DFT results

formula & system & functional & remark & result \\
\hline
α-quartz SiO$_2$(10$\bar{1}$0) surface with 7.6 vicinal Si-OH groups per nm² & etch step (*O)3Si(OH) + HF(g) + NH3(g) → (*O)3SiF + H2O(g) + NH3(g) (HF replacing OH, with NH3 as the proton's relay), A$_{cell}$ = 1.31 nm² & r²SCAN+rVV10 & the saddle covers only a later part of the step & Δμ$_⊥$ per cell (initial surface → TS, outward positive) 0.83 e Å \\
adsorbate-free InAs(110) & etch step ClF3(g) → ClF2 (on 1 As and 1 In) + F (on 1 In) (ClF3 breaking its Cl-F bond), A$_{cell}$ = 1.57 nm² & r²SCAN+rVV10 & - & outward dipole moment of the cell with the products adsorbed, relative to the unreacted surface -0.35 e Å \\
β-Si$_3$N$_4$(0001) with respective NH$_2$ and NH surface densities of 6.0 and 6.0 nm⁻² & reaction N-H* + ScCp3 → N-Sc(C5H5)2* + CpH (first ligand exchange), A$_{cell}$ = 1.50 nm² & r²SCAN+rVV10 & - & reaction-induced change in the cell's outward surface dipole, with any gaseous byproduct removed, relative to the surface before the step -0.05 e Å \\
bare Ge(111), with adatoms and rest atoms (2×2) & etch step CH2F2(g) → CH2F (on 1 Ge) + F (on 1 Ge) (CH2F2 breaking its C-F bond), A$_{cell}$ = 1.66 nm² & r²SCAN+rVV10 & - & Δμ$_⊥$ per cell (initial surface → TS, outward positive) -0.01 e Å; transition-state Hirshfeld charge of the reacting carbon atom 0.13 e; transition-state Hirshfeld charge of the reacting fluorine atom -0.21 e; outward dipole moment of the cell with the products adsorbed, relative to the unreacted surface -0.27 e Å \\
otherwise H-covered diamond(111) surface & reaction CH3* + H* → CH4(g) (recombinative desorption) at two neighbouring top atoms (C-CH3 and C-H), A$_{cell}$ = 0.88 nm² & r²SCAN+rVV10 & - & Δμ$_⊥$ per cell (TS minus unreacted surface, positive toward vacuum) -0.18 e Å; reaction-induced change in the cell's outward surface dipole, with any gaseous byproduct removed, relative to the surface before the step -0.16 e Å \\
H/Si(110) at a coverage of one H on every top-layer Si atom & etch step H2O2(g) → H2O (near the surface, with no covalent bond to it) + O (on the site's own Si and its neighbour Si), with the surface's Si-Si (the named bond) parted (the first reaction of H2O2 near the Si-Si chain bond of (*Si)(*SiH)2Si(OH)), A$_{cell}$ = 1.25 nm² & r²SCAN+rVV10 & a structure isn't fully relaxed & Δμ$_⊥$ per cell (initial surface → TS, outward positive) -0.30 e Å; transition-state Hirshfeld charge of the reacting silicon atom 0.21 e \\
adsorbate-free GaAs(110) & etch step *GaBr + Br2(g) → *GaBr-Br + Br (on 1 As), where Br is shared with Ga (Br2 splitting its Br-Br bond; once the site has reacted with 1 Br2), A$_{cell}$ = 1.35 nm² & r²SCAN+rVV10 & - & outward dipole moment of the cell with the products adsorbed, relative to the unreacted surface 0.06 e Å \\
bare MgO(100) & etch step COF2(g) → COF (on 1 Mg and 1 O) + F (on 2 Mg), with the surface's Mg-O parted (COF2 breaking its C-F bond), 1.41 nm² cell & r²SCAN+rVV10 & the product is barely a minimum & outward dipole moment of the cell with the products adsorbed, relative to the unreacted surface -0.62 e Å \\